{"formula": "Tl2MgTe2", "sg": "Ibam", "xc": "r²SCAN+rVV10 shifted to the HSE06 gap", "refractive index at 589 nm for light polarized along a": 3.97, "refractive index along the b axis at 589 nm": 4.08, "refractive index for 589 nm light polarised parallel to the c-axis": 3.66}
{"formula": "tetragonal HfMnRh2", "sg": "P4/mmm, No. 123", "xc": "r²SCAN", "interband contribution to ε2 at 0.5 eV": 14, "interband contribution to ε2 at 0.75 eV": 16, "interband contribution to ε2 at 1 eV": 19, "interband contribution to ε2 at 1.25 eV": 21, "interband contribution to ε2 at 1.5 eV": 25, "interband contribution to ε2 at 2 eV": 27}
{"formula": "rhombohedral SrCa3Pt8", "sg": "R3m, No. 160", "xc": "r²SCAN", "R(450 nm) [%]": 51, "R(550 nm) [%]": 60, "R(633 nm) [%]": 60, "R(650 nm) [%]": 61}
{"formula": "tetragonal Pt5SiSb", "sg": "P4/mmm, No. 123", "case": "121Sb Mössbauer parameters", "xc": "r²SCAN", "δ(Sb) relative to InSb [mm/s]": 0.54, "electric quadrupole interaction parameter eQV_zz for antimony [mm/s]": -3.36, "principal EFG component Vzz at the Sb site [×10²¹ V/m²]": 7.67, "antimony electric field gradient (EFG) asymmetry parameter": 0.00}
{"formula": "hexagonal Ti2CrB6", "sg": "P6/mmm, No. 191", "xc": "r²SCAN", "L* value": 77, "CIELAB red-green coordinate a*": -1, "CIELAB b*": 2, "chroma in the CIE L*a*b* colour space": 3}
{"formula": "Zr6P5", "sg": "C2/m", "xc": "r²SCAN", "volume-specific absorption cross-section σ_abs/V of a small sphere in H₂O (400–700 nm) [μm²/μm³]": 19, "volume-specific absorption cross-section σ_abs/V of a small sphere in H₂O (700–1350 nm) [μm²/μm³]": 4.3}
{"formula": "Nb2IrPd2", "sg": "Immm", "xc": "r²SCAN", "shortest Nb–Pd distance [Å]": 2.77, "shortest Nb–Ir distance [Å]": 2.82}
{"formula": "beta-Li3PO4", "sg": "Pmn21", "lab value": "density = 2.478 g/cm³ (lithiophosphate)", "xc": "r²SCAN", "shear modulus [GPa]": 45.8, "modulus of elasticity [GPa]": 115, "ν": 0.25, "D_calc [g cm⁻³]": 2.51, "modulus of hydrostatic compression [GPa]": 77.2, "universal anisotropy": 0.09}
{"formula": "cubic K3AsSe3", "sg": "P213, No. 198", "xc": "r²SCAN+rVV10", "number of electrons in occupied 3p states per K atom": 6.0, "occupied K 3p band centre relative to the VBM [eV]": -13.18, "number of electrons in occupied 4s states per As atom": 1.8, "occupied As 4s band centre relative to the VBM [eV]": -10.20, "number of electrons in occupied 4p states per As atom": 2.9, "number of electrons in occupied 4p states per Se atom": 4.9}
{"formula": "monoclinic Co3O5F", "sg": "P2/m, No. 10", "xc": "HSE06", "largest magnitude of the magnetisation integrated over one Co-centred atomic sphere [μB]": 0.81, "largest magnitude of the magnetisation integrated over one O-centred atomic sphere [μB]": 0.45}
{"formula": "Fe2RuSi", "sg": "Pmmm", "xc": "r²SCAN", "L* value": 81, "CIELAB red-green coordinate a*": 1, "CIELAB b*": 3, "chroma in the CIE L*a*b* colour space": 3}
{"formula": "orthorhombic LiAsF6·H2O", "sg": "Imma, No. 74", "xc": "r²SCAN", "number of electrons in occupied 1s states per H atom": 0.3, "occupied H 1s band centre relative to the VBM [eV]": -5.32, "number of electrons in occupied 4s states per As atom": 0.6, "occupied As 4s band centre relative to the VBM [eV]": -9.31, "number of electrons in occupied 4p states per As atom": 0.9, "occupied As 4p band centre relative to the VBM [eV]": -5.51}
{"formula": "orthorhombic MgScO(BO3)", "sg": "Pmc21, No. 26", "xc": "r²SCAN", "electron effective mass for density of states calculations [m0]": 2.8, "300 K effective density of conduction-band states NC [cm⁻³]": 1.2e+20, "CB1–CB2 separation [eV]": 0.10, "hole eff. mass [m0]": 8.4, "valence-band density-of-states effective mass [m0]": 14, "NV (300 K) [cm⁻³]": 1.3e+21}
{"formula": "orthorhombic In2Ga7Sn", "sg": "Cmmm, No. 65", "xc": "r²SCAN", "average Bader volume per In atom [Å3]": 27.2, "average Bader volume per Ga atom [Å3]": 20.0, "average Bader volume per Sn atom [Å3]": 25.4}
{"formula": "Ru2CrSi", "sg": "Fm-3m", "xc": "r²SCAN", "largest local spin moment inside an integration sphere [μB]": 2.24}
{"formula": "orthorhombic Sr3SiAs4", "sg": "Pnma, No. 62", "xc": "HSE06", "calculated VBM–CBM gap [eV]": 1.70}